First-principles data

compound & symmetry & case & method & computed Eg [eV] \\
\hline
CsRbSn2O3 & R-3m & +2.4% shear strain between [1-100] and [0001] & HSE06 & 1.82 \\